First-principles data

Q: What does r2SCAN + T-matrix and Boltzmann transport give for substitutional erbium on the silicon site (Er_Si) in 3C-carborundum [F-43m] (charge-neutral paramagnetic centers with 1 unpaired electron, N_def = 1×10^20 cm^-3) (remark: this method missed its lab check; leaves out scattering by the defect's spin or reorientation)?
A: The mean phonon scattering rate at 2 THz due solely to defect-induced IFC changes is 0.70 ns⁻¹, the mean phonon scattering rate at 3 THz due solely to defect-induced IFC changes is 4.9 ns⁻¹, the mean phonon scattering rate at 4 THz due solely to defect-induced IFC changes is 32 ns⁻¹, the mean phonon scattering rate at 6 THz due solely to defect-induced IFC changes is 230 ns⁻¹, the mean phonon scattering rate at 8 THz due solely to defect-induced IFC changes is 130 ns⁻¹ and the mean phonon scattering rate at 12 THz due solely to defect-induced IFC changes is 55 ns⁻¹.

Task: estimate the PBEsol (partly with r2SCAN force constants) + T-matrix and Boltzmann transport result for Pt on Al's site in α-Al2O3 [R-3c] (charge -3, Pt relaxed off the site, no free-carrier scattering, 1e20 defects/cm³) (remark: the same calculation in r2SCAN missed its lab check on dopants that give free carriers; the defect's scattering is probably a little low).
Answer: mean phonon scattering rate at 2 THz due solely to defect-induced IFC changes 9.3 ns⁻¹, mean phonon scattering rate at 3 THz due solely to defect-induced IFC changes 74 ns⁻¹, mean phonon scattering rate at 4 THz due solely to defect-induced IFC changes 260 ns⁻¹, mean phonon scattering rate at 6 THz due solely to defect-induced IFC changes 370 ns⁻¹, mean phonon scattering rate at 8 THz due solely to defect-induced IFC changes 280 ns⁻¹ and mean phonon scattering rate at 12 THz due solely to defect-induced IFC changes 290 ns⁻¹